We ran vdW-DF2 on CH3CH2SH on pristine IrO2(110) (coverage 0.83 per nm², reacted: split into C2H5S (on Ir) and H (on O), 1 S-H bond opened) (remark: the same calculation in r2SCAN+rVV10 missed its lab check; the thin slab distorts; other products may be lower) and found that its reactive adsorption energy from the gas (negative if exothermic) is -2.80 eV.
We ran HSE06 on C_O–Ga_Zr in m-ZrO2 (charge 0, spin 1/2, on the O site with 3 Zr at a mean 2.09 Å, about C1 symmetry, nucleus: O with 3 Zr at 2.10 to 2.19 Å, 2.77 Å from the atom with the most spin) (remark: this charge is never the stable one) and found that its principal ¹⁷O hyperfine value (smallest in size) is -7.36 MHz, its principal ¹⁷O hyperfine value (middle in size) is -7.53 MHz, its principal ¹⁷O hyperfine value (largest in size) is -24.0 MHz and its core-polarization part of the isotropic ¹⁷O hyperfine coupling is 4.33 MHz.
We ran r2SCAN on Bi at the Σ7 (321)[-111] STGB of bcc Mo (one solute atom per 0.93 nm²) (remark: only its sign was checked against measurements) and found that its Rice-Wang change in the work of separation per solute atom (negative if embrittling) (solute left where the cleavage finds it) is -1.96 eV and its change in the work of separation per area (solute left where the cleavage finds it) is -0.34 J/m².
We ran harmonic transition-state theory on rev-vdW-DF2 on the reaction CH2N* → CH2* + N* on Al/Cu-terminated θ-CuAl2(101) (remark: this method missed its lab check on barriers) and found that its log10 of the forward rate constant in s⁻¹ (200 °C) is 0.4, its log10 of the forward rate constant in s⁻¹ (300 °C) is 2.7 and its log10 of the forward rate constant in s⁻¹ (400 °C) is 4.4.
When the etch step CH3Cl(g) → CH3 (on 1 O) + Cl (on 1 Ti), with the surface's Ti-O parted (CH3Cl breaking its C-Cl bond) on unmodified anatase TiO2(001) (1.28 nm² cell) is calculated with HSE06-D3(BJ)//r²SCAN+rVV10 (remark: not checked against measurements; the surface is metastable, as it has a lower form), the adsorption energy before reaction (negative if bound) is -0.63 eV and the reaction energy (from the separated reactants to the product) is -1.65 eV.
When an O atom (bonded to 3 Ga; 3.36 Å from the defect) at interstitial H (charge -1; as a hydroxyl; nearest metals Ga at 2.4 Å, Ga at 2.5 Å, Ga at 2.6 Å, Ga at 2.6 Å and Ga at 2.9 Å) in amorphous Ga2O3 is calculated with LAK on r²SCAN geometries (remark: such values missed their lab check; a learned potential made the glass; metals trap two of the electrons; includes a lasting rearrangement of the glass), the quadrupole coupling C_Q of ¹⁷O is 4.39 MHz.
We ran PBEsol ΔSCF on r²SCAN+rVV10 geometries on a surface Al atom (bonded to 4 O; 1.9 Å below the adsorbate-free surface's top heavy atom) beside the adsorbed product of the step SiCl3* → SiCl2* + Cl* (earlier: Si2Cl6 dissociates at its bond to SiCl3; SiCl3 = trichlorosilyl) on clean α-Al2O3(0001) slab (coverage 0.73 per nm²) (remark: its lab check passed, but had no case like this; its calibration, in a metal, may not carry over; the product may have lower forms) and found that its core-level Al 2p3/2 binding energy (from the vacuum level of the adsorbate-free surface, calibrated to one measured line) is 79.57 eV.
We ran r²SCAN+rVV10//rev-vdW-DF2 on the reaction (CH3)3CNH2* → CH3C(CH2)(CH3)NH2* + H* on Rh(111) precovered with 1.9 acac per nm² (1.57 nm² cell, acac: acetylacetonate) (remark: the same calculation in rev-vdW-DF2 missed its lab check on clean surfaces' barriers; the slab's lower magnetic state isn't used) and found that its activation barrier from the adsorbed reactant is 0.62 eV.
When the protolysis reaction Ta(CH3)3Cl2(g) + CH3C(O)OH(g) → Ta(CH3C(O)O)(CH3)2Cl2(g) + CH4(g) is calculated with ωB97X-D3(BJ), the Ta-O distance (new bond in the first product) is 2.04 Å, the Ta-O Mayer bond order (new bond in the first product) is 1.10, the Hirshfeld charge on the Ta in the first product is 0.70 e, the H-C distance (new bond in the second product) is 1.10 Å and the H-C Mayer bond order (new bond in the second product) is 1.00.
We ran HSE06-D3(BJ) on r²SCAN+rVV10 geometries on a free-standing h-BN monolayer with one B vacancy and one Si atom on its surface (remark: barely checked against measurements) and found that its binding energy (at its deepest site, against the free atom, positive if bound) is 12.18 eV and its energy relative to an adatom on the pristine sheet (at its deepest site) is -11.40 eV.
We ran r2SCAN on an isolated 2.97 nm thick (110) slab of Al2Au [Fm-3m] (14 atomic layers) and found that its relaxed interlayer spacing (layers 1 and 2 from the top) is 2.099 Å, its relaxed interlayer spacing (layers 2 and 3 from the top) is 2.116 Å and its relaxed interlayer spacing (layers 3 and 4 from the top) is 2.114 Å.
When RhH(CO)3 + H2S → RhH2(SH)(CO)3 (gas phase, oxidative addition) is calculated with transition-state theory with Eckart tunneling on r²SCAN-D4//ωB97X-D3(BJ) (remark: the same calculation in ωB97M-V missed its lab check on rates; may be far slower at low pressure), the log10 of the rate constant in cm³ molecule⁻¹ s⁻¹ (100 °C, high-pressure limit) is -16.2, the log10 of the rate constant in cm³ molecule⁻¹ s⁻¹ (200 °C, high-pressure limit) is -15.6, the log10 of the rate constant in cm³ molecule⁻¹ s⁻¹ (300 °C, high-pressure limit) is -15.2 and the log10 of the rate constant in cm³ molecule⁻¹ s⁻¹ (400 °C, high-pressure limit) is -14.9.